Calculated properties

[r²SCAN+rVV10 shifted to the HSE06 gap] monoclinic erbium bismuth iodide (ErBiI6) (space group C2): refractive index at 589 nm (perpendicular to the ab plane) = 2.44, refractive index at 589 nm (along b) = 2.52, refractive index at 589 nm (along a) = 2.52